Computed values

the gas-phase reaction Hf(OMe)3(SMe) → Hf(OMe)3 + SMe / PBE0-D3(BJ) / r(Hf-S), leaving ligand, reactant geometry 2.450 Å / total Wiberg-Mayer bond index to the leaving ligand 0.94 / reciprocal of the compliance constant of the bond that breaks 184 N/m / Q_Bader(L), L = leaving ligand, reactant geometry -0.61 e / electronic dissociation energy to unrelaxed fragments 388 kJ mol⁻¹
gas-phase reaction Hf(NMe2)3(SH) → Hf(NMe2)3 + SH / PBE0-D3(BJ) / r(Hf-S), leaving ligand, reactant geometry 2.485 Å / total Wiberg-Mayer bond index to the leaving ligand 0.88 / reciprocal of the compliance constant of the bond that breaks 163 N/m / Q_Bader(L), L = leaving ligand, reactant geometry -0.66 e / electronic dissociation energy to unrelaxed fragments 433 kJ mol⁻¹